Computed values

1. ordered Ge0.5Sn0.5Ta2C2 (I-4, #82): r²SCAN ΔHf 0.31 eV per atom
2. Pd5Si (Cmmm, #65): r²SCAN ΔHf -0.27 eV per atom
3. CoAu2Sn2 (P3m1, #156): RPA@PBEsol (remark: doubtful: it includes the strain energy of another functional's geometry) ΔHf 0.01 eV per atom
4. K2PbGe2Te4 (C2/m, #12): r²SCAN ΔHf -0.58 eV per atom
5. Mg3S2Te (Immm, #71): r²SCAN ΔHf -1.37 eV per atom
6. BaSnO2Br2 (P4mm, #99): rev-vdW-DF2 ΔHf -1.75 eV per atom
7. Mn2CoSn3 (Cmmm): RPA@PBEsol (remark: doubtful: it includes the strain energy of another functional's geometry) ΔHf -0.09 eV per atom
8. ordered Cd0.25Mg0.75Se0.5Te0.5 (R3m, #160): HSE06 ΔHf -1.06 eV per atom
9. In2WBr6 (Fm-3m, #225): SCAN (remark: doubtful: it includes the strain energy of another functional's geometry) ΔHf -0.66 eV per atom
10. C15H10O2 (P-1, #2): r²SCAN (remark: doubtful: it includes the strain energy of another functional's geometry) ΔHf -0.20 eV per atom
11. SnReSSe3 (Pm, #6): r2SCAN+rVV10 ΔHf -0.30 eV per atom
12. SrPd2CdAl (I-4m2, #119): PET-OMat-S (machine-learned potential) ΔHf -0.55 eV per atom